Calculated properties

Calculations on H at an interstitial site in amorphous In-Sb oxide (In:Sb = 5:1 at. ratio) (per-site values, averaged) with HISS (remark: a learned potential made the glass; not checked against measurements; leaves out levels buried in the valence band, so may be too shallow; some of its traps are shallow in r2SCAN, and may ionise in a larger cell) yield an occupied Kohn–Sham defect level relative to the CBM, q = -1, hydroxyl beside two trapped electrons of -1.29 eV.
Calculations on missing oxygen atom in amorphous In-W-Zn oxide with In, W and Zn in the atomic ratio 3:1:2 (average over 3 sites, each O site surrounded by 3 In + 1 Zn) with DFT-HSE06 (remark: a learned potential made the glass; probably too shallow; leaves out levels buried in the valence band; some of its traps are shallow in r2SCAN, and may ionise in a larger cell) yield an occupied Kohn–Sham defect level relative to the CBM, q = 0 of -1.25 eV.
Calculations on an O vacancy in amorphous In2O3 (in cells of 150 atoms) (mean over sites) with DFT-HSE06 (remark: a learned potential made the glass; probably too shallow; leaves out levels buried in the valence band, so may be too shallow; some of its traps are shallow in r2SCAN, and may ionise in a larger cell) yield an occupied Kohn–Sham defect level relative to the CBM, q = 0 of -0.61 eV.
With DFT-HSE06, we obtain for missing oxygen atom in amorphous In-Sn-Zn oxide with In, Sn and Zn in the atomic ratio 1:1:1 (per-site values, averaged) (remark: a learned potential made the glass; probably too shallow; leaves out levels buried in the valence band, so may be too shallow; some of its traps are shallow in r2SCAN, and may ionise in a larger cell) an occupied Kohn–Sham defect level relative to the CBM, q = 0 of -0.85 eV.